| compound | space group | system | functional | remark | result |
|---|---|---|---|---|---|
| amorphous In-Ga-Zn-O (In:Ga:Zn = 2:1:2) | - | O atom (bonded to 1 In, 1 Ga and 2 Zn; 3.79 Å from the defect) at interstitial H (charge -1; as a hydroxyl; nearest metals Zn at 2.4 Å, Ga at 2.5 Å, Ga at 2.6 Å, In at 2.8 Å and Ga at 2.8 Å) | r²SCAN | such values missed their lab check; a learned potential made the glass; the structure isn't a minimum in HSE06; it may ionize in a larger cell; metals trap two of the electrons, and in HSE06 such forms are almost never as stable as charge +1; includes a lasting rearrangement of the glass; the sign means little, as η is near 1 | electric quadrupole coupling constant C_Q of the O-17 nucleus -2.21 MHz; asymmetry parameter η of the electric field gradient tensor 0.96 |
| Al | Fm$\bar{3}$m | Bi substituting for Al at an intrinsic stacking fault (ISF) on (111), referenced to the corresponding site in the bulk crystal | RPBE on rescaled r²SCAN geometries (VASP) | not checked against measurements | E_site at d = 1.2 Å from the fault center (hexagonal layer) -0.158 eV; segregation energy in a cubic-stacked layer 3.5 Å from the fault centre -0.029 eV |
| perovskite phase of SrTiO3 | - | (111) thin film, +3% in-plane biaxial strain, Cc symmetry | HSE06 on r²SCAN+rVV10 geometries | not checked against measurements | calculated bandgap energy 3.7 eV |
| O-site vacancy in 2:1 Ga:Zn amorphous oxide (cation atomic ratio) | - | number of atoms: 168, sample index: 6, Fermi level: CBM, reference: ½O2 | HSE06 (relaxed in HSE06) | a learned potential made the glass; not checked against measurements; corrected for the glass's own relaxation | defect formation energy at the lowest-energy site, q = 0 2.54 eV |